DFT results

BaIrRhCu (R3m) | r2SCAN | bulk elastic modulus 89 GPa
tetragonal YScInN3 (No. 129) | PET-OMAD-S+D3(BJ) (machine-learned potential) | bulk elastic modulus 186 GPa
monoclinic Cs2CaZn2Se4 (No. 12) | PET-OMAD-S+D3(BJ) (machine-learned potential) | bulk elastic modulus 33 GPa
orthorhombic Al3BP3As (No. 25) | PET-OMAD-S (machine-learned potential) | bulk elastic modulus 91 GPa